DFT results

LaTaNi2Si2 (P-6m2, hexagonal) by r2SCAN meta-GGA -> average vacancy-set energy 2.60 eV
Mg4VS5 (I4/m, tetragonal), neutral vacancy on the vanadium sublattice by r2SCAN+rVV10 -> change in total cell magnetization due to one vacancy 2.04 μ_B
ZrTe (P-3m1, trigonal), (0001) face by r2SCAN meta-GGA -> work function Φ 4.83 eV
Sr2PbBi2Si3O12 (P-1, triclinic) by r2SCAN meta-GGA -> bulk modulus B 55 GPa
Ac3Bi2Ga3O12 (Ia-3d, cubic) by r2SCAN meta-GGA -> E_f -2.50 eV atom⁻¹
CuNi2(PO4)2 (P21/c, monoclinic) by r2SCAN+U+rVV10 -> maximum local moment m_max 1.71 μ_B, saturation magnetization 0.25 T, E(lowest non-FM order) − E(FM) -17 meV per magnetic atom
Ca2Pd9Hg (P4/mmm, tetragonal), (112) face by r2SCAN meta-GGA -> E_surf 1.19 J m-2
Sr2ThSi4O12 (P4/nbm, tetragonal), neutral vacancy on the Sr sublattice, under strontium-rich conditions by DFT (PBEsol) -> formation energy 9.69 eV
B4As3P (Pmn21, orthorhombic), (230) face by r2SCAN+rVV10 -> E_surf 1.61 J m-2
V17S32 (P1, triclinic) by r2SCAN meta-GGA -> maximum local moment m_max 1.74 μ_B, E(lowest non-FM order) − E(FM) 6 meV per magnetic atom
Cu2AuZn2 (I4/mmm, tetragonal) by r2SCAN meta-GGA -> electronic DOS g(EF) 0.248 per eV per atom
GdAg15Al7[BO3(OH)](BO4)7 (P1, triclinic) by HSEsol (remark: the magnetic order is undecided) -> maximum local moment m_max 6.79 μ_B, saturation magnetization 0.12 T